Simulation summary

Formula & Case & Theory & Result \\
\hline
aqueous [AuCl(H$_{2}$O)$_{3}$]²⁺ ion & square planar, S = 0 & B3LYP-D4/C-PCM with no outer waters & Au–Cl bond length 2.270 angstrom; d$_{min}$(Au–OH2) 2.015 angstrom; Au–H2O bond length (max) 2.074 angstrom \\
aqueous [AuCl2]⁻ & linear, singlet & B3LYP-D4/C-PCM with no outer waters & Au–Cl bond length 2.321 angstrom \\